| compound | case | functional | remark | SD over atoms of the Ga 1s chemical shift (initial state) [eV] | most negative Ga 1s core-level binding-energy shift from the average (initial-state approximation) [eV] | highest initial-state Ga 1s core-level shift (CLS) with respect to the atoms' mean binding energy [eV] |
|---|---|---|---|---|---|---|
| low-density amorphous InGaZnO4 (5.24 g/cm³) | 24 Ga atoms, melt-quench model no. 5, without defects | DFT-r2SCAN | not checked against measurements; a learned potential made the glass | 0.30 | -0.80 | 0.46 |